DFT results

InNi₂Lu₂ in #65, (100) top surface, current along [001], single crystal with fully diffuse surfaces, with the a axis shorter than b / r2SCAN + a Boltzmann size-effect model (remark: not checked against measurements; its bulk resistivity comes from a calculation that missed its lab check) / thin-film resistivity at 295 K and 5 nm thickness 17.2 μΩ-cm / thin-film resistivity at 295 K and 10 nm thickness 15.0 μΩ-cm / thin-film resistivity at 295 K and 20 nm thickness 13.7 μΩ-cm
D1a Ni₄W, (001) top surface, current along [100], single crystal with fully diffuse surfaces / r2SCAN + a Boltzmann size-effect model (remark: not checked against measurements; its bulk resistivity comes from a calculation that missed its lab check) / thin-film resistivity at 295 K and 5 nm thickness 51.6 μΩ-cm / thin-film resistivity at 295 K and 10 nm thickness 41.8 μΩ-cm / thin-film resistivity at 295 K and 20 nm thickness 36.9 μΩ-cm
LaCu2Si2 in I4/mmm, (001) top surface, current along [100], single crystal with fully diffuse surfaces / r2SCAN + a Boltzmann size-effect model (remark: not checked against measurements; its bulk resistivity comes from a calculation that missed its lab check) / thin-film resistivity at 295 K and 5 nm thickness 23.1 μΩ-cm / thin-film resistivity at 295 K and 10 nm thickness 18.6 μΩ-cm / thin-film resistivity at 295 K and 20 nm thickness 16.0 μΩ-cm